According to rev-vdW-DF2, subsurface N_i in NiAl(100) (Al termination) (3 N adatoms per cell (4.5 nm⁻²), the most weakly bound one moved to its preferred subsurface site no deeper than 2.15 Å while the rest remain adsorbed) (remark: this method missed its lab check on pure metals) has an energy relative to the N adatom of 1.69 eV.

According to BEEF-vdW on rescaled rev-vdW-DF2 geometries, subsurface N_i in IrSi(011) (Si termination) (axes b < a < c, weakest-bound atom of a 5.1 N atoms/nm² adlayer (4 per cell), rest left on the surface, most stable site within 2.15 Å below the surface) (remark: the same calculation in rev-vdW-DF2 missed its lab check on pure metals; the layer reconstructs the surface, and other reconstructions may be lower; a whole plane shifted sideways, so it may depend on the slab's size; metastable, as a structure with another adatom moved lies lower; reference state: metastable, as a structure with two adatoms bonded lies lower) has an energy relative to the N adatom of 1.18 eV.